ZrSi2 in Cmcm, B trapped at a vacancy of Si, the lowest of the inequivalent Si sites, B next to 2 Si
functional: r2SCAN
minimum B-Si distance: 2.09 Å
B–vacancy distance (vacancy on the nearest ideal Si site): 0.27 Å